Calculated properties

Compound & Symmetry & System & Functional & Remark & Result \\
\hline
4H-SiC & P63mc & interstitial N, in the lowest form on its migration path & HSE & a rival form or path lies close; not checked against measurements & Ω$_{rel}$ for q = -1 with E$_F$ at the valence-band maximum 10.5 Å³; charge-state -1 relaxation volume, Fermi level pinned to the conduction band edge 10.2 Å³ \\
nickel monosilicide & Pnma, orthorhombic & Sb-on-Ni substitution & r²SCAN & - & defect relaxation volume (192-site supercell) 18.6 Å³; distance from the point-defect atom to the closest silicon atom 2.56 Å; off-center displacement of the Sb defect atom 0.07 Å; Bader charge of the Sb defect atom 0.02 e \\
c-silicon & - & As in an interstitial position, ground-state configuration in each charge state & r²SCAN & - & V$_{rel}$ (q = 0) 19.7 Å³; lowest (most negative or least positive) strain derivative of the formation energy among defect orientations, (001) biaxial tension, q = 0 -151 meV/%; biaxial strain coefficient of the defect formation energy ((001) plane, tensile positive), highest value over all orientations, charge state 0 -150 meV/%; minimum ∂E$_{form}$/∂ε over orientations, uniaxial tension along [110] with lateral relaxation, charge state 0 -159 meV/%; rate of change of the formation energy with uniaxial-stress tensile strain along [110], q = 0, highest value over orientations 17 meV/% \\
wurtzite AlN & P63mc & Ga on Al's site next to a vacancy of N, in its lowest form at each charge & r²SCAN & not checked against measurements & Ω$_{rel}$ for q = +1 with E$_F$ at the valence-band maximum 0.9 Å³; charge-state +1 relaxation volume, Fermi level pinned to the conduction band edge 7.6 Å³; strain derivative of the defect formation energy, dE_f/dε, for biaxial tension in the (001) plane, q = +1, E$_F$ at the VBM 98 meV/%; strain derivative of the defect formation energy for uniaxial stress along [100] (tensile strain positive), charge state +1, E$_F$ at the VBM, minimum over defect orientations 22 meV/%; upper limit over orientations of the formation energy vs. tensile strain slope, uniaxial stress along [100], charge +1, Fermi energy at the valence band edge 41 meV/% \\
monoclinic hafnia & P2$_1$/c, monoclinic & N-on-O substitution neighboring an Al-on-Hf substitution, ground-state configuration in each charge state & r²SCAN & not checked against measurements & Ω$_{rel}$ for q = +3 with E$_F$ at the valence-band maximum 0.6 Å³; charge-state +3 relaxation volume, Fermi level pinned to the conduction band edge 3.2 Å³ \\
monoclinic zirconium dioxide & - & C in an interstitial position, at the global minimum of its migration energy profile & GGA-PBEsol & not checked against measurements & Ω$_{rel}$ for q = -2 with E$_F$ at the valence-band maximum 15.2 Å³; charge-state -2 relaxation volume, Fermi level pinned to the conduction band edge 13.3 Å³ \\
NiAl & Pm-3m & Ni vacancy & r²SCAN & - & defect relaxation volume (108-site supercell) -2.9 Å³ \\
zinc-blende GaP & F-43m & vacancy of Ga next to a vacancy of P, in its lowest form at each charge & r²SCAN & not checked against measurements & V$_{rel}$ (q = 0) 0.8 Å³; rate of change of formation energy with (001) in-plane biaxial tensile strain at charge 0 -5 meV/%; minimum ∂E$_{form}$/∂ε over orientations, uniaxial tension along [110] with lateral relaxation, charge state 0 -20 meV/%; rate of change of the formation energy with uniaxial-stress tensile strain along [110], q = 0, highest value over orientations 15 meV/% \\
pentatitanium trisilicide & P6$_3$/mcm, hexagonal & vacancy-mediated Ti self-diffusion, self-diffusion & r²SCAN & - & relaxation volume in the lowest-energy state -5.7 Å³; relaxation volume ΔV$_{rel}$ at the transition state 1.6 Å³ \\
c-indium(III) oxide & - & native O interstitial, ground-state configuration in each charge state & DD-r2SCAN & not checked against measurements & Ω$_{rel}$ for q = +1 with E$_F$ at the valence-band maximum 9.3 Å³; charge-state +1 relaxation volume, Fermi level pinned to the conduction band edge 15.0 Å³ \\
Rh & Fm-3m & Mg on Rh's site & r²SCAN & the same calculation in PBEsol missed its lab check & defect relaxation volume 1.6 Å³; dE_f/dε for biaxial strain in the (111) plane, tension positive -42 meV/%; dE_f/dε (uniaxial stress ∥ [100], tensile ε > 0) -11 meV/% \\
beta-Si3N4 & P63/m & interstitial Ti, in the lowest form on its migration path & HSE & not checked against measurements & Ω$_{rel}$ for q = +2 with E$_F$ at the valence-band maximum 2.8 Å³; charge-state +2 relaxation volume, Fermi level pinned to the conduction band edge 7.2 Å³ \\
beta-gallium(III) oxide & - & Na-on-Ga substitution, ground-state configuration in each charge state & HSEsol & not checked against measurements & V$_{rel}$ (q = 0) 8.0 Å³; rate of change of formation energy with (001) in-plane biaxial tensile strain at charge 0 -122 meV/%; dE_f/dε (uniaxial stress ∥ [100], tensile ε > 0, q = 0) 28 meV/% \\
alpha-aluminum oxide & - & Al monovacancy neighboring a Si-on-Al substitution, at the global minimum of its migration energy profile & GGA-PBEsol & not checked against measurements & Ω$_{rel}$ for q = -2 with E$_F$ at the valence-band maximum 2.3 Å³; charge-state -2 relaxation volume, Fermi level pinned to the conduction band edge -14.1 Å³ \\
anatase titania & I4$_1$/amd, tetragonal & H in an interstitial position neighboring a Ti monovacancy, ground-state configuration in each charge state & HSE & not checked against measurements & Ω$_{rel}$ for q = -3 with E$_F$ at the valence-band maximum 4.0 Å³; charge-state -3 relaxation volume, Fermi level pinned to the conduction band edge 4.6 Å³; strain derivative of the defect formation energy, dE_f/dε, for biaxial tension in the (001) plane, q = -3, E$_F$ at the VBM -262 meV/%; strain derivative of the defect formation energy for uniaxial stress along [100] (tensile strain positive), charge state -3, E$_F$ at the VBM, minimum over defect orientations -107 meV/%; upper limit over orientations of the formation energy vs. tensile strain slope, uniaxial stress along [100], charge -3, Fermi energy at the valence band edge -101 meV/% \\
rocksalt magnesia & - & P-on-O substitution, ground-state configuration in each charge state & DD-r2SCAN & not checked against measurements & Ω$_{rel}$ for q = +1 with E$_F$ at the valence-band maximum 18.5 Å³; charge-state +1 relaxation volume, Fermi level pinned to the conduction band edge 28.9 Å³ \\
wurtzite GaN & P63mc & Li on Ga's site next to interstitial F, in its lowest form at each charge & DD-r2SCAN & not checked against measurements & Ω$_{rel}$ for q = -2 with E$_F$ at the valence-band maximum 10.3 Å³; charge-state -2 relaxation volume, Fermi level pinned to the conduction band edge -1.7 Å³; strain derivative of the defect formation energy, dE_f/dε, for biaxial tension in the (001) plane, q = -2, E$_F$ at the VBM -105 meV/%; strain derivative of the defect formation energy for uniaxial stress along [100] (tensile strain positive), charge state -2, E$_F$ at the VBM, minimum over defect orientations -49 meV/%; upper limit over orientations of the formation energy vs. tensile strain slope, uniaxial stress along [100], charge -2, Fermi energy at the valence band edge -29 meV/% \\
alpha-germanium & - & Mn in an interstitial position, at the global minimum of its migration energy profile & r²SCAN & this method missed its lab check & Ω$_{rel}$ for q = +2 with E$_F$ at the valence-band maximum 16.3 Å³; charge-state +2 relaxation volume, Fermi level pinned to the conduction band edge 31.2 Å³ \\
C & Fd-3m & N on C's site next to O on C's site, in its lowest form at each charge & DD-r2SCAN & - & Ω$_{rel}$ for q = -1 with E$_F$ at the valence-band maximum 4.4 Å³; charge-state -1 relaxation volume, Fermi level pinned to the conduction band edge 3.5 Å³; lowest (most negative or least positive) strain derivative of the formation energy among defect orientations, (001) biaxial tension, charge state -1, Fermi level at the valence band maximum -320 meV/%; max. slope of formation energy vs. (001) biaxial tensile strain across orientational variants of the defect, q = -1, E$_F$ = VBM -47 meV/%; strain derivative of the defect formation energy for uniaxial stress along [110] (tensile strain positive), charge state -1, E$_F$ at the VBM, minimum over defect orientations -164 meV/%; upper limit over orientations of the formation energy vs. tensile strain slope, uniaxial stress along [110], charge -1, Fermi energy at the valence band edge 118 meV/% \\
c-boron nitride & - & H in an interstitial position neighboring a N monovacancy, ground-state configuration in each charge state & HSE & not checked against measurements & V$_{rel}$ (q = 0) 1.4 Å³; rate of change of formation energy with (001) in-plane biaxial tensile strain at charge 0 -55 meV/%; minimum ∂E$_{form}$/∂ε over orientations, uniaxial tension along [110] with lateral relaxation, charge state 0 -132 meV/%; rate of change of the formation energy with uniaxial-stress tensile strain along [110], q = 0, highest value over orientations 77 meV/% \\
molybdenum disilicide & I4/mmm, tetragonal & off-center H on Mo's site & r²SCAN & - & defect relaxation volume (225-site supercell) 0.0 Å³; distance from the point-defect atom to the closest silicon atom 1.54 Å; off-center displacement of the H defect atom 1.25 Å; Bader charge of the H defect atom -0.68 e \\
ordered Hf$_{0.5}$Zr$_{0.5}$O$_2$ & Pc, monoclinic & O monovacancy neighboring an Al-on-Zr substitution, atomically ordered alloy, global-minimum geometry for each charge state q & HSE & not checked against measurements & V$_{rel}$ (q = 0) -7.1 Å³ \\
alpha-quartz silicon dioxide & P3$_2$21, trigonal & Pt in an interstitial position, ground-state configuration in each charge state & HSE & not checked against measurements & Ω$_{rel}$ for q = +1 with E$_F$ at the valence-band maximum 17.7 Å³; charge-state +1 relaxation volume, Fermi level pinned to the conduction band edge 34.6 Å³ \\
sinoite (disilicon dinitride oxide) & - & Ru in an interstitial position, at the global minimum of its migration energy profile & HSE & a rival form or path lies close; not checked against measurements & Ω$_{rel}$ for q = +1 with E$_F$ at the valence-band maximum -0.2 Å³; charge-state +1 relaxation volume, Fermi level pinned to the conduction band edge 9.0 Å³ \\